compound, case, method, remark, result
S on As's site in free-standing monolayer arsenene (buckled honeycomb), -, DFT-HSE06, "such sites, shapes and spins missed their lab check", "net spin magnetic moment (q = +1) 0.0 μB; distance from S to the nearest As atom, charge state q = +1 2.36 Å; q_Bader(S), charge state +1 -0.57 e; net spin magnetic moment (q = 0) 1 μB; distance from S to the nearest As atom, charge state q = 0 2.28 Å; q_Bader(S), charge state 0 -0.62 e"
Na_i near the a-Al2O3/a-InGa3Zn2O8 interface, "1.5 Å into the amorphous InGa3Zn2O8 from interface 2, bonded to 5 O + 1 Zn at charge +1", DFT-HSE06, one site in one model; the defect moves or rebonds away from this site, "net spin magnetic moment in charge state +1 0.00 μB; nearest-neighbour distance of the Na atom (Na–O), q = +1 2.247 Å; intrinsic atomic orbital charge, Na atom, q = +1 0.82 e"
N on O's site near the interface of amorphous HfO2 on amorphous InGaZn4O7, "2.9 Å into the amorphous InGaZn4O7 from interface 2, at a site bonded to 1 Ga + 3 Zn", DFT-HSE06, one site in one model; its depth differs with its charge, "net spin magnetic moment in charge state +2 1 μB; nearest-neighbour distance of the N atom (N–O), q = +2 1.335 Å; intrinsic atomic orbital charge, N atom, q = +2 -0.70 e; largest Hirshfeld atomic magnetic moment, on N, in charge state +2 0.61 μB"
one O2 molecule on free-standing monolayer 1H-MoS2 with one Mo vacancy, "dissociative adsorption, chemisorbed", RPBE-D3(0) on r²SCAN+rVV10 geometries, "one such state, which may not be the lowest", net spin magnetic moment μs 2 μB